[HSE06+D3(BJ)] AsSe₂S₃F (P1, #1) (remark: doubtful: it relaxed to a cell whose proportions differ from the given one's by over 8%): K_0 = 15 GPa
[BEEF-vdW] L12 Pt₃Cr, under biaxial strain of -1.5% in the (001) plane (remark: doubtful): mean magnitude of the group velocity on the Fermi surface = 2.773 10⁵ m/s
[BEEF-vdW] HgTe (Pnma): maximum zone-centre vibrational frequency of the computational cell = 138.3 cm-1
[PBEsol] HfMgO₃ (R3̄, #148) (remark: doubtful): electron effective mass m* = 2.00 m0
[r²SCAN] Sc₆As₂PS₃ (C2/m, #12) (remark: without LO-TO splitting): maximum zone-center phonon frequency (no LO-TO splitting) = 338 cm-1
[HSE06] SnNb₅ (P2/m, #10): density of states within about 0.4 eV of the Fermi energy = 0.633 states/eV per atom
[r²SCAN] BiCoS (Pmn2₁, #31), under biaxial strain of +2.25% in the (010) plane: longest center-to-vertex distance in the Co coordination polyhedron = 2.593 Å, lattice strain Δd/d_0 of the (010) planes = -1.723 %
[PBEsol] SnCdLi₂Te₄ (I4̄, #82) (remark: doubtful): static dielectric constant ε_0 = 10.3